Crystal & Space group & Case & Method & Remark & Surface formation energy [J m⁻²] & measured \\
\hline
L10 FeNi & P4/mmm, #123 & (110) facet, 7.0 Å film & SevenNet-0 (machine-learned potential) & - & 2.03 & - \\
1T-LiTiS2 & P-3m1 & (10-10) surface, 11.7 Å film & DFT (PBEsol) & - & 0.68 & - \\
monoclinic Ag$_2$CuSn & P2$_1$/m, #11 & (010) facet, 9.1 Å film & PET-MAD-S 1.6 (machine-learned potential) & - & 0.81 & - \\
orthorhombic MgSiN2 & Pna21 & (010) surface, 6.5 Å film & PET-OMAD-S (machine-learned potential) & - & 2.07 & - \\
cubic GeTe & Fm-3m & (100) surface, 12.0 Å film & rVV10 & doubtful: it includes the strain energy of another functional's geometry & 0.31 & - \\
InP & - & (110) facet, 22.9 Å film & DFT (PBE) & doubtful: it includes the strain energy of another functional's geometry & 0.58 & surface energy 0.86 J/m² ((110) face, fracture surface energy) \\
zinc-blende GaN & F-43m & (110) surface, 11.3 Å film & BLYP & doubtful: it includes the strain energy of another functional's geometry & 1.52 & - \\
ZrTiN2 & P4/mmm & (110) surface, 4.4 Å film & DFT (PBEsol) & - & 1.53 & - \\
cubic Co$_3$Mo & Pm$\bar{3}$m, #221 & (111) facet, 8.2 Å film & EAM (force field) & - & 1.72 & - \\
monoclinic Al$_2$GeO$_7$Si & Cm, #8 & (010) facet, 11.8 Å film & DFT (PBE) & doubtful: it includes the strain energy of another functional's geometry & 1.54 & - \\
IrSbTe & Pca21 & (100) surface, 12.8 Å film & DFT (r2SCAN) & doubtful: it includes the strain energy of another functional's geometry & 1.10 & - \\
B2 MnPd & Pm-3m & (110) surface, 17.4 Å film & DFT (r2SCAN) & not the ground state; doubtful: it includes the strain energy of another functional's geometry & 1.35 & - \\
Co2GeSi & P21 & (100) surface, 8.9 Å film & PET-OMat-S (machine-learned potential) & - & 1.41 & - \\
wurtzite ZnS & P63mc & (10-10) surface, 9.7 Å film & SevenNet-0 (machine-learned potential) & - & 0.43 & - \\
tetragonal AsNa$_3$S$_4$ & P$\bar{4}$2$_1$c, #114 & (001) facet, 7.2 Å film & DFT (PBE) & - & 0.22 & - \\
rhombohedral AlCu & R$\bar{3}$m, #166 & (11$\bar{2}$0) facet, 4.2 Å film & EAM (force field) & - & 1.47 & - \\
chalcopyrite AgGaS2 & I-42d & (110) surface, 4.0 Å film & DFT (LDA) & doubtful: it includes the strain energy of another functional's geometry & 0.49 & - \\
tetragonal Al$_4$As$_5$Ga & I$\bar{4}$, #82 & (100) facet, 13.5 Å film & DFT (PBEsol) & - & 1.28 & - \\
CsCl-type MnV & - & (110) facet, 9.9 Å film & revPBE & doubtful: it includes the strain energy of another functional's geometry & 2.98 & - \\
alpha-BW & I4$_1$/amd, #141 & (110) facet, 6.7 Å film & PET-OMat-S (machine-learned potential) & - & 2.30 & - \\
1T-NiTe2 & P-3m1 & (11-20) surface, 3.9 Å film & SevenNet-0 (machine-learned potential) & doubtful & 0.31 & - \\
LT-GePtTi & - & (110) facet, 12.5 Å film & PET-MAD-S 1.6+D3(BJ) (machine-learned potential) & - & 2.38 & - \\
orthorhombic PdPtSn$_8$ & C222, #21 & (100) facet, 6.4 Å film & PET-OMat-S (machine-learned potential) & - & 0.39 & - \\
alpha-Al$_2$O$_3$ & - & (0001) facet, 8.7 Å film & rigid-ion Morse (force field) & - & 2.74 & Al2O3 (R-3c): mean surface energy 1 J/m² (from equilibrium with liquid nickel, sessile drop) \\
C49 Si$_2$Zr & - & (001) facet, 5.5 Å film & PET-OMat-S (machine-learned potential) & - & 1.62 & - \\
β-P$_4$Ru & - & (001) facet, 11.6 Å film & DFT (PBE) & doubtful: it includes the strain energy of another functional's geometry & 1.41 & - \\
half-Heusler MgCuBi & F-43m & (110) surface, 4.5 Å film & DFT (PBEsol) & - & 0.70 & - \\
rhombohedral InN$_4$Sc$_3$ & R$\bar{3}$m, #166 & (11$\bar{2}$0) facet, 8.0 Å film & DFT (PBEsol) & - & 2.58 & - \\
PtSn4-type IrSn$_4$ & - & (110) facet, 8.5 Å film & DFT (PBE) & - & 0.70 & - \\
L12 MnZn$_3$ & - & (111) facet, 4.4 Å film & DFT (PBEsol) & not the ground state; doubtful: it includes the strain energy of another functional's geometry & 1.27 & - \\
tetragonal C$_2$GeSi$_2$Sn & I$\bar{4}$m2, #119 & (100) facet, 5.2 Å film & DFT (r2SCAN) & - & 1.56 & - \\
hexagonal Pb$_3$Sn & P6$_3$/mmc, #194 & (0001) facet, 8.5 Å film & DFT (r2SCAN) & doubtful: it includes the strain energy of another functional's geometry & 0.43 & - \\